First-principles data

| formula | case | method | remark | result |
|---|---|---|---|---|
| oxygen vacancy in amorphous In–Ga–Zn–O (In:Ga:Zn = 4:2:3) | realization no. 2 of the 168-atom cell | HISS + transition-state theory with r²SCAN prefactors | a learned potential made the glass; not checked against measurements | log₁₀ D<sub>eff</sub> (cm² s⁻¹) at 100 °C, accounting for trapping in charge state 0, with the Fermi level at the conduction-band minimum -24.1; log₁₀ D<sub>eff</sub> (cm² s⁻¹) at 200 °C, accounting for trapping in charge state 0, with the Fermi level at the conduction-band minimum -19.2; log₁₀ D<sub>eff</sub> (cm² s⁻¹) at 300 °C, accounting for trapping in charge state 0, with the Fermi level at the conduction-band minimum -16.0; log₁₀ D<sub>eff</sub> (cm² s⁻¹) at 400 °C, accounting for trapping in charge state 0, with the Fermi level at the conduction-band minimum -13.7 |
| interstitial hydrogen in amorphous gallium zinc oxide (Ga:Zn = 5:1) | realization no. 8 of the 174-atom cell | HISS + transition-state theory with r²SCAN prefactors | a learned potential made the glass; the activation energy is too high, to judge by measurements | log₁₀ D<sub>eff</sub> (cm² s⁻¹) at 100 °C, accounting for trapping in charge state -1, with the Fermi level at the conduction-band minimum -24.1; log₁₀ D<sub>eff</sub> (cm² s⁻¹) at 200 °C, accounting for trapping in charge state -1, with the Fermi level at the conduction-band minimum -19.2; log₁₀ D<sub>eff</sub> (cm² s⁻¹) at 300 °C, accounting for trapping in charge state -1, with the Fermi level at the conduction-band minimum -16.1; log₁₀ D<sub>eff</sub> (cm² s⁻¹) at 400 °C, accounting for trapping in charge state -1, with the Fermi level at the conduction-band minimum -13.8 |